Calculated properties

## pristine tungsten (110) substrate, surface W atom (bonded to H and 10 W; level with the adsorbate-free surface's top heavy atom; one of 2 alike) beside reacted SiH4 (split into SiH3 (on W) and H (on W)), coverage 0.88 per nm²
r2SCAN+rVV10 results
remark: other products may be lower
internuclear distance of the tungsten-hydrogen bond: 1.90 angstrom
d_min(W–W): 2.69 angstrom
length of the longest tungsten–tungsten bond: 3.16 angstrom